Relaxed structures from a DFT study of these cases:
- the sublimation Zn2(C7H14NS2)4(s) → Zn2(C7H14NS2)4(g) (C7H14NS2 has SMILES CCCCN(CC)C(=S)[S-]); molecular crystal, an ordered model of a disordered crystal
- the sublimation 1/2 Zn2(C7H14NS2)4(s) → ZnC14H28N2S4(g) (C7H14NS2 has SMILES CCCCN(CC)C(=S)[S-]); molecular crystal, an ordered model of a disordered crystal
- solid Zn2(C7H14NS2)4 (C7H14NS2 has SMILES CCCCN(CC)C(=S)[S-]); molecular crystal, an ordered model of a disordered crystal
- gaseous Zn2(C7H14NS2)4 (C7H14NS2 has SMILES CCCCN(CC)C(=S)[S-]); an ordered model of a disordered crystal
- gaseous ZnC14H28N2S4, the monomer of Zn2(C7H14NS2)4 (C7H14NS2 has SMILES CCCCN(CC)C(=S)[S-]); an ordered model of a disordered crystal

They can include metastable forms, forms that only their symmetry keeps from distorting, and reference structures, such as a clean host or a free molecule. Many lattices were held, and may come from another functional.

The crystal (Zn2(C7H14NS2)4), relaxed in rev-vdW-DF2 with the lattice free:
{"group": "Pbca", "cell": {"a": 11.68, "b": 23.797, "c": 14.173}, "sites": [["C", "8c", 0.0431, 0.6773, 0.6428], ["C", "8c", 0.0652, 0.6704, 0.537], ["C", "8c", 0.0857, 0.1787, 0.838], ["C", "8c", 0.0937, 0.0252, 0.8918], ["C", "8c", 0.1155, 0.1735, 0.7338], ["C", "8c", 0.1256, 0.5155, 0.8626], ["C", "8c", 0.1342, 0.1663, 0.1769], ["C", "8c", 0.1546, 0.7464, 0.8738], ["C", "8c", 0.177, 0.0313, 0.8094], ["C", "8c", 0.1887, 0.7469, 0.4771], ["C", "8c", 0.2019, 0.0641, 0.1789], ["C", "8c", 0.2194, 0.1232, 0.1384], ["C", "8c", 0.2296, 0.1531, 0.5076], ["C", "8c", 0.2306, 0.0615, 0.2843], ["H", "8c", 0.0043, 0.6968, 0.4973], ["H", "8c", 0.0143, 0.0486, 0.8766], ["H", "8c", 0.0453, 0.1524, 0.164], ["H", "8c", 0.0518, 0.6264, 0.5152], ["H", "8c", 0.0669, 0.7383, 0.3618], ["H", "8c", 0.0705, 0.5192, 0.4032], ["H", "8c", 0.0772, 0.2079, 0.6926], ["H", "8c", 0.0824, 0.717, 0.6676], ["H", "8c", 0.0828, 0.1339, 0.7039], ["H", "8c", 0.085, 0.6428, 0.6821], ["H", "8c", 0.1119, 0.0509, 0.1691], ["H", "8c", 0.1192, 0.2186, 0.8664], ["H", "8c", 0.1282, 0.1448, 0.8785], ["H", "8c", 0.1312, 0.7283, 0.0228], ["H", "8c", 0.1313, 0.0413, 0.9578], ["H", "8c", 0.1361, 0.0181, 0.7431], ["H", "8c", 0.143, 0.1727, 0.2536], ["H", "8c", 0.1456, 0.2075, 0.1427], ["H", "8c", 0.1572, 0.7017, 0.8535], ["H", "8c", 0.1745, 0.0892, 0.3255], ["H", "8c", 0.1799, 0.5749, 0.296], ["H", "8c", 0.1917, 0.6371, 0.1527], ["H", "8c", 0.205, 0.075, 0.8005], ["H", "8c", 0.2088, 0.1745, 0.7221], ["H", "8c", 0.2121, 0.121, 0.0607], ["H", "8c", 0.2134, 0.73, 0.3277], ["H", "8c", 0.2232, 0.2386, 0.9893], ["H", "8c", 0.2442, 0.5337, 0.1403], ["N", "8c", 0.1803, 0.6881, 0.5079], ["N", "8c", 0.2204, 0.0041, 0.3217], ["S", "8c", 0.0039, 0.0265, 0.375], ["S", "8c", 0.0969, 0.1748, 0.4683], ["S", "8c", 0.12, 0.5843, 0.901], ["S", "8c", 0.2442, 0.0843, 0.5467], ["Zn", "8c", 0.048, 0.0779, 0.512]]}

A free molecule (28 C, 56 H, 4 N, 8 S and 2 Zn atoms), relaxed in rev-vdW-DF2:
98
pbc="F F F"
H -6.958 -2.815 -3.12
H -5.236 -2.791 -2.659
H -5.74 -2.226 -4.28
H 6.958 2.815 3.12
H 5.236 2.791 2.659
H 5.74 2.226 4.28
H 0.194 0.63 6
H 1.657 0.687 4.977
H 0.222 -0.207 4.42
H -0.194 -0.63 -6
H -1.657 -0.687 -4.977
H -0.222 0.207 -4.42
H -5.661 4.902 -6.061
H -5.305 4.912 -4.319
H -6.879 4.326 -4.9
H 5.661 -4.902 6.061
H 5.305 -4.912 4.319
H 6.879 -4.326 4.9
H 4.425 5.478 1.002
H 2.827 5.179 0.276
H 3.773 3.826 0.926
H -4.425 -5.478 -1.002
H -2.827 -5.179 -0.276
H -3.773 -3.826 -0.926
H -6.438 -0.884 -1.582
H -6.992 -0.304 -3.171
H 6.438 0.884 1.582
H 6.992 0.304 3.171
H -1.083 1.948 4.291
H 0.348 2.852 4.835
H 1.083 -1.948 -4.291
H -0.348 -2.852 -4.835
H -5.353 0.16 -4.834
H -3.766 0.774 -4.307
H 5.353 -0.16 4.834
H 3.766 -0.774 4.307
H 2.255 2.427 1.843
H 2.379 2.584 3.61
H -2.255 -2.427 -1.843
H -2.379 -2.584 -3.61
H -4.159 2.977 -5.471
H -5.722 2.39 -6.053
H 4.159 -2.977 5.471
H 5.722 -2.39 6.053
H 2.632 6.177 2.587
H 3.534 4.822 3.265
H -2.632 -6.177 -2.587
H -3.534 -4.822 -3.265
H -4.897 2.655 -3.097
H -6.48 2.081 -3.661
H 4.897 -2.655 3.097
H 6.48 -2.081 3.661
H 0.864 4.519 1.76
H 0.994 4.686 3.523
H -0.864 -4.519 -1.76
H -0.994 -4.686 -3.523
S -2.592 0.958 -2.055
S -4.169 -0.918 -0.391
S 2.592 -0.958 2.055
S 4.169 0.918 0.391
S -1.679 0.738 2.15
S -0.351 -1.805 -0.238
S 0.351 1.805 0.238
S 1.679 -0.738 -2.15
C -4.013 -0.008 -1.84
C 4.013 0.008 1.84
C -0.204 1.58 1.875
C 0.204 -1.58 -1.875
N -4.963 -0.042 -2.798
N 4.963 0.042 2.798
N 0.484 2.088 2.908
N -0.484 -2.088 -2.908
C -6.017 -2.252 -3.214
C 6.017 2.252 3.214
C 0.557 0.688 4.962
C -0.557 -0.688 -4.962
C -5.8 4.346 -5.123
C 5.8 -4.346 5.123
C 3.504 4.881 1.093
C -3.504 -4.881 -1.093
C -6.184 -0.843 -2.65
C 6.184 0.843 2.65
C 0.016 1.951 4.295
C -0.016 -1.951 -4.295
C -4.833 0.724 -4.041
C 4.833 -0.724 4.041
C 1.747 2.818 2.734
C -1.748 -2.818 -2.734
C -5.234 2.93 -5.221
C 5.234 -2.93 5.221
C 2.837 5.102 2.452
C -2.837 -5.102 -2.452
C -5.408 2.137 -3.926
C 5.408 -2.137 3.926
C 1.525 4.328 2.623
C -1.525 -4.328 -2.623
Zn -1.888 -0.008 -0.041
Zn 1.888 0.008 0.041

A free molecule (28 C, 56 H, 4 N, 8 S and 2 Zn atoms), relaxed in rev-vdW-DF2:
98
pbc="F F F"
H -4.67 3.19 5.576
H -2.987 2.639 5.364
H -4.06 1.815 6.531
H 5.483 3.799 -5.047
H 4.672 3.449 -3.498
H 6.07 2.463 -4.024
H 5.815 -1.254 0.741
H 5.239 -0.361 -0.694
H 4.097 -1.343 0.255
H -5.665 2.245 -0.558
H -5.088 1.342 0.87
H -3.951 2.35 -0.059
H -6.648 -4.951 5.092
H -5.85 -4.473 3.575
H -7.27 -3.573 4.155
H 5.212 -4.46 -6.347
H 3.541 -3.874 -6.176
H 4.624 -3.134 -7.376
H 3.895 6.197 -1.919
H 2.754 5.749 -0.628
H 3.118 4.598 -1.928
H -3.712 -5.184 2.084
H -2.531 -4.708 0.841
H -2.971 -3.569 2.128
H -4.415 1.856 3.46
H -5.509 1.031 4.596
H 3.302 2.583 -5.401
H 4.677 1.609 -5.977
H 4.407 0.189 2.235
H 5.542 1.182 1.293
H -4.229 0.837 -2.059
H -5.357 -0.182 -1.137
H -4.596 -0.583 6.08
H -3.192 -1.537 5.537
H 5.667 0.055 -4.469
H 4.62 -0.736 -3.264
H 3.109 2.574 -0.926
H 4.802 2.042 -0.81
H -2.928 -1.55 1.1
H -4.63 -1.052 0.957
H -4.527 -3.685 5.574
H -5.936 -2.799 6.17
H 5.006 -2.997 -4.313
H 6.089 -2.262 -5.502
H 5.152 5.642 0.161
H 5.527 4.462 -1.095
H -4.901 -4.651 -0.039
H -5.346 -3.476 1.199
H -4.475 -2.268 3.513
H -5.903 -1.375 4.079
H 3.119 -1.546 -5.102
H 4.187 -0.808 -6.313
H 3.425 4.011 1.112
H 5.117 3.487 1.23
H -3.178 -2.993 -0.937
H -4.873 -2.49 -1.103
S -2.051 1.422 2.636
S -1.57 -1.35 3.561
S 2.238 -0.343 -2.45
S 1.719 2.416 -3.394
S 1.908 -0.184 2.135
S -0.807 -1.054 -0.264
S 0.996 2.108 0.452
S -1.735 1.235 -1.943
C -2.532 0.073 3.609
C 2.694 1.002 -3.442
C 2.283 1.095 1.047
C -2.102 -0.055 -0.865
N -3.64 0.145 4.376
N 3.793 0.93 -4.221
N 3.557 1.329 0.698
N -3.375 -0.308 -0.527
C -4.018 2.304 5.546
C 5.167 2.993 -4.368
C 4.972 -0.682 0.324
C -4.817 1.679 -0.143
C -6.351 -4.088 4.478
C 4.58 -3.559 -6.361
C 3.56 5.368 -1.276
C -3.37 -4.346 1.457
C -4.467 1.356 4.437
C 4.206 2.045 -5.081
C 4.667 0.517 1.219
C -4.491 0.494 -1.048
C -4.082 -0.99 5.192
C 4.633 -0.27 -4.262
C 3.938 2.407 -0.226
C -3.749 -1.397 0.387
C -5.431 -3.141 5.248
C 5.034 -2.539 -5.318
C 4.716 4.822 -0.434
C -4.503 -3.823 0.571
C -5.008 -1.93 4.418
C 4.169 -1.279 -5.313
C 4.3 3.695 0.517
C -4.073 -2.689 -0.367
Zn -0.392 -0.021 1.833
Zn 0.566 1.087 -1.647

A free molecule (14 C, 28 H, 2 N, 4 S and 1 Zn atoms), relaxed in rev-vdW-DF2:
49
pbc="F F F"
H -3.16 6.026 -0.315
H -3.909 5.071 0.99
H -3.394 4.269 -0.522
H -1.663 -6.018 -2.273
H -1.493 -4.86 -0.927
H -0.147 -5.961 -1.339
H -1.69 2.688 6.991
H -0.785 1.821 5.727
H -2.488 2.248 5.471
H 5.947 -3.551 -4.613
H 4.879 -2.129 -4.66
H 4.433 -3.605 -5.545
H -0.993 4.783 -0.005
H -1.476 5.597 1.501
H -1.243 -3.691 -3.133
H 0.092 -4.779 -3.577
H -2.466 2.617 3.225
H -2.767 4.366 3.091
H 1.964 -4.922 -2.103
H 2.444 -3.457 -1.214
H -0.197 4.292 5.836
H -1.873 4.704 5.474
H 4.646 -3.373 -2.472
H 4.203 -4.843 -3.348
H -0.031 3.067 3.622
H -0.32 4.812 3.476
H 2.619 -2.201 -3.376
H 2.172 -3.663 -4.278
S -1.258 0.898 1.795
S -0.946 2.348 -0.773
S 1.328 -1.2 -0.772
S -1.498 -1.78 -1.458
C -1.334 2.381 0.911
C 0.165 -2.249 -1.503
N -1.685 3.529 1.518
N 0.545 -3.399 -2.09
Zn -0.602 0.067 -0.306
C -3.139 5.055 0.203
C -0.96 -5.347 -1.756
C -1.541 2.602 5.905
C 4.895 -3.23 -4.618
C -1.752 4.802 0.79
C -0.423 -4.3 -2.728
C -2.009 3.576 2.948
C 1.949 -3.819 -2.128
C -1.095 3.937 5.304
C 4.147 -3.74 -3.387
C -0.774 3.862 3.807
C 2.683 -3.302 -3.366

A free molecule (14 C, 28 H, 2 N, 4 S and 1 Zn atoms), relaxed in rev-vdW-DF2:
49
pbc="F F F"
H 3.177 -2.581 -3.59
H 4.953 -2.649 -3.742
H 4.015 -1.557 -4.791
H -6.607 -1.523 0.248
H -5.285 -0.456 -0.294
H -6.105 -0.148 1.263
H 5.595 4.612 -2.79
H 3.973 5.144 -2.293
H 4.657 5.7 -3.838
H -2.79 -1.452 7.676
H -1.663 -2.148 6.489
H -3.293 -2.834 6.675
H 4.269 -1.321 -1.717
H 5.128 -0.293 -2.886
H -4.365 -2.616 0.588
H -5.181 -2.346 2.146
H 2.225 1.476 -4.026
H 3.842 0.903 -4.497
H -4.733 -0.317 3.314
H -3.109 0.396 3.174
H 4.576 3.356 -4.739
H 2.965 3.887 -4.241
H -2.67 0.009 5.637
H -4.292 -0.67 5.819
H 3.221 2.672 -2.059
H 4.844 2.14 -2.543
H -2.096 -1.762 3.956
H -3.714 -2.468 4.141
S 0.669 0.985 -2.056
S 1.832 -1.521 -0.978
S -1.112 -0.021 1.633
S -2.368 -1.541 -0.583
C 1.979 -0.141 -2.009
C -2.466 -0.905 1.021
N 3.082 0.052 -2.755
N -3.566 -1.091 1.774
Zn -0.247 -0.525 -0.498
C 4.079 -1.982 -3.778
C -5.741 -0.934 0.584
C 4.582 4.839 -3.159
C -2.719 -1.893 6.671
C 4.213 -0.885 -2.724
C -4.727 -1.84 1.278
C 3.221 1.213 -3.639
C -3.67 -0.55 3.133
C 3.967 3.626 -3.857
C -3.241 -0.936 5.601
C 3.846 2.416 -2.931
C -3.146 -1.521 4.192
